Computed values

Crystal	Space group	System	Theory	Calculated smallest direct gap [eV]
B1 Cs1 Se3	P21/c	(001) slab, 6.1 Å film	PBE	1.571
Se1 Te5	C2	(100) slab, 5.8 Å film	LDA	0.550